Computed values

Compound, System, Functional, Remark, (+1/0) charge transition level above the VBM of amorphous Al2SiO5 [eV], (+1/0) charge transition level below the CBM of amorphous Al2SiO5 [eV]
near-interface O_i at the GaN(0001)/Al2SiO5 interface, "5.4 Å into the GaN from interface 2, the N face, (000-1), of GaN against Al2SiO5, bonded to 4 Ga at charge +2, bonded to 3 Ga at charge -2", HSE06 hybrid DFT, one site in one model; includes a wider rearrangement of the stack; the defect moves or rebonds away from this site; this method missed its lab check, 2.54, 3.18